Simulation summary

the reaction O3* → O2* + O* on Ru(10-15)
functional: rev-vdW-DF2
remark: not checked against measurements
reaction energy at infinite separation of the adsorbed species: -3.34 eV